Simulation summary

We ran r2SCAN+D3(BJ) on a 2D slab of Zr2SeTe3 (P-3m1, trigonal) (3 layers) and found that its work function Φ is 5.06 eV.

We ran HSE03 on the YCuPb (10-10) surface (P63mc, hexagonal) (11.8 Å film) and found that its work function Φ is 4.37 eV.

When the (11-20) surface of Sr6Pt2Au (P-31m) (11.1 Å film) is calculated with r2SCAN+SOC, the work function Φ is 2.59 eV.

When the (110) surface of ZrRhCuIn (F-43m) (4.5 Å film) is calculated with r2SCAN+D3(BJ), the work function Φ is 4.05 eV.